Crystal & Space group & Case & Method & Result \\
\hline
tetragonal CrCoIrPdPtZn3 & P4/nmm & - & r²SCAN & D_calc 12.33 g/cm3; decomposition energy ΔE_d (compound minus competing phases) 66 meV atom⁻¹; cohesive energy (E_coh) 4.03 eV atom⁻¹; N(E_F) 0.53 per eV per atom \\
monoclinic La5Al12 & C2/m & - & r²SCAN & D_calc 3.97 g/cm3; decomposition energy ΔE_d (compound minus competing phases) 87 meV atom⁻¹; cohesive energy (E_coh) 4.12 eV atom⁻¹; N(E_F) 0.45 per eV per atom \\
monoclinic Sc2NbO5 & P21/c & - & r²SCAN & D_calc 4.68 g/cm3; decomposition energy ΔE_d (compound minus competing phases) 71 meV atom⁻¹; cohesive energy (E_coh) 7.00 eV atom⁻¹ \\
SrReO3 & Cmc21 & - & r²SCAN & D_calc 8.16 g/cm3; cohesive energy (E_coh) 5.75 eV atom⁻¹ \\
orthorhombic CaFeScO4 & Pnma & - & r2SCAN+U & D_calc 4.32 g/cm3; decomposition energy ΔE_d (compound minus competing phases) 19 meV atom⁻¹ \\
triclinic V2OCl4 & P-1 & - & r2SCAN+U+rVV10 & D_calc 3.01 g/cm3; decomposition energy ΔE_d (compound minus competing phases) 62 meV atom⁻¹ \\
monoclinic SrCoPd & P21/m & - & r²SCAN & D_calc 6.49 g/cm3; decomposition energy ΔE_d (compound minus competing phases) 62 meV atom⁻¹; cohesive energy (E_coh) 3.88 eV atom⁻¹; N(E_F) 0.49 per eV per atom \\
triclinic FrWCl7 & P-1 & - & r²SCAN & D_calc 3.82 g/cm3; decomposition energy ΔE_d (compound minus competing phases) 20 meV atom⁻¹ \\
triclinic BaCu3PSe5 & P1 & - & r²SCAN & D_calc 5.20 g/cm3; decomposition energy ΔE_d (compound minus competing phases) 50 meV atom⁻¹; cohesive energy (E_coh) 3.63 eV atom⁻¹; N(E_F) 0.27 per eV per atom \\
LuMnAsTe & P4/nmm & - & r2SCAN+rVV10 & D_calc 6.87 g/cm3; decomposition energy ΔE_d (compound minus competing phases) 157 meV atom⁻¹; cohesive energy (E_coh) 4.39 eV atom⁻¹; N(E_F) 0.24 per eV per atom \\
Gd2Mg2O5 & P-3m1 & - & r²SCAN & D_calc 6.30 g/cm3; decomposition energy ΔE_d (compound minus competing phases) 70 meV atom⁻¹; cohesive energy (E_coh) 6.17 eV atom⁻¹ \\
tetragonal CeTiGe2 & P4/mmm & - & r²SCAN & D_calc 6.47 g/cm3; decomposition energy ΔE_d (compound minus competing phases) 174 meV atom⁻¹; cohesive energy (E_coh) 4.72 eV atom⁻¹; N(E_F) 0.84 per eV per atom \\
Ru2O5 & C2/c & - & r²SCAN & D_calc 6.33 g/cm3; decomposition energy ΔE_d (compound minus competing phases) -4 meV atom⁻¹; cohesive energy (E_coh) 4.86 eV atom⁻¹ \\
BaSrBr4 & P21/m & - & r²SCAN & D_calc 4.59 g/cm3; decomposition energy ΔE_d (compound minus competing phases) 9 meV atom⁻¹; cohesive energy (E_coh) 4.00 eV atom⁻¹ \\
triclinic Au2WSiTe5 & P-1 & - & r2SCAN+rVV10 & D_calc 8.55 g/cm3; decomposition energy ΔE_d (compound minus competing phases) 99 meV atom⁻¹; cohesive energy (E_coh) 3.73 eV atom⁻¹; N(E_F) 0.22 per eV per atom \\
Fe6NiRh4Ga & I-4m2 & - & r²SCAN & D_calc 9.45 g/cm3; decomposition energy ΔE_d (compound minus competing phases) 26 meV atom⁻¹; cohesive energy (E_coh) 5.04 eV atom⁻¹; N(E_F) 0.47 per eV per atom \\
cubic Na3In2 & I213 & - & r²SCAN & D_calc 2.99 g/cm3; decomposition energy ΔE_d (compound minus competing phases) 132 meV atom⁻¹; cohesive energy (E_coh) 1.68 eV atom⁻¹; N(E_F) 0.38 per eV per atom \\
orthorhombic Cr3TeSe2 & Cmcm & - & r2SCAN+rVV10 & D_calc 5.98 g/cm3; cohesive energy (E_coh) 3.75 eV atom⁻¹; N(E_F) 0.344 per eV per atom \\
Rb4Ba6Ni5Ir5O30 & R-3m & - & r²SCAN & D_calc 6.97 g/cm3; cohesive energy (E_coh) 4.80 eV atom⁻¹ \\
rhombohedral MgNiFeRuO6 & R3 & - & r2SCAN+U & D_calc 5.47 g/cm3 \\
orthorhombic Hf2Si3 & Pmmn & NM calculation & r2SCAN+rVV10 & D_calc 8.95 g/cm3; cohesive energy (E_coh) 6.27 eV atom⁻¹; N(E_F) 0.307 per eV per atom \\
orthorhombic Bi2Mg2O5 & Pnma & NM calculation & r2SCAN+U+rVV10 & D_calc 7.51 g/cm3 \\
hexagonal Mo3C2H & P-62m & - & r²SCAN & D_calc 8.42 g/cm3; decomposition energy ΔE_d (compound minus competing phases) 368 meV atom⁻¹; cohesive energy (E_coh) 5.54 eV atom⁻¹; N(E_F) 0.56 per eV per atom \\
orthorhombic BaHfAg4 & Pmma & - & r²SCAN & D_calc 8.41 g/cm3; decomposition energy ΔE_d (compound minus competing phases) 26 meV atom⁻¹; cohesive energy (E_coh) 3.48 eV atom⁻¹; N(E_F) 0.40 per eV per atom \\